DFT results

[mBJ] carbon dioxide in P6_222 (remark: doubtful): hole mass (harmonic mean over directions) = 2.304 m_e
[r²SCAN] GaSc7N8 in C2/m: hole mass (harmonic mean over directions) = 0.419 m_e
[GGA-PBE] zirconium(IV) sulfide in P2_1/c: hole mass (harmonic mean over directions) = 0.449 m_e
[rev-vdW-DF2] MoWTe4 in P-6m2, applied [1-100]–[0001] shear of +1.2% (remark: doubtful): hole mass (harmonic mean over directions) = 1.438 m_e
[r²SCAN] PtHfS2Se2, sheet, in-plane εxx = εyy = +3.2% (remark: doubtful): hole mass (harmonic mean over directions) = 0.552 m_e, energy relative to the unstrained cell = 18.44 meV/atom
[GGA-PBE] hafnium dioxide, sheet: hole mass (harmonic mean over directions) = 1.653 m_e
[vdW-DF-cx] CaH12O6Br2 in P321, -1% uniaxial strain parallel to [0001]: hole mass (harmonic mean over directions) = 1.226 m_e
[GGA-PBE] Ge4SeS7, sheet, on the lattice of Sn4SeS7: hole mass (harmonic mean over directions) = 1.988 m_e
[WC] NbTaLi2O6 in R3, at p = 4 GPa: hole mass (harmonic mean over directions) = 2.463 m_e
[GLLB-SC] GaScO3 in C2/m, -3% uniaxial strain parallel to [100] (remark: doubtful): hole mass (harmonic mean over directions) = 1.501 m_e
[GGA-PBE] Al2ScIn3N6 in P31m, -1.6% uniaxial strain parallel to [11-20]: hole mass (harmonic mean over directions) = 0.517 m_e, energy relative to the unstrained cell = 1.936 meV/atom, uniaxial stress, positive in tension = -2.748 GPa
[revPBE] InGaAlN3 in Cm, -1.2% biaxial strain in the (010) plane: hole mass (harmonic mean over directions) = 0.580 m_e
[r²SCAN] InKBr2 in P-3m1 (remark: doubtful): hole mass (harmonic mean over directions) = 1.217 m_e
[DFT-LDA] Si5Ge7 in P3 (remark: doubtful: the gap is so narrow that the bands may be inverted): hole mass (harmonic mean over directions) = 0.145 m_e
[PBE+D3(BJ)] SnGe3Si2N8 in Pm, +1.5% biaxial strain in the (001) plane, other dimensions held: hole mass (harmonic mean over directions) = 1.815 m_e, energy relative to the unstrained cell = 5.358 meV/atom, mean in-plane stress, positive in tension = 4.505 GPa
[rev-vdW-DF2] SrPbF4 in P4/nmm, on the lattice of BaPbF4 (remark: doubtful): hole mass (harmonic mean over directions) = 5.364 m_e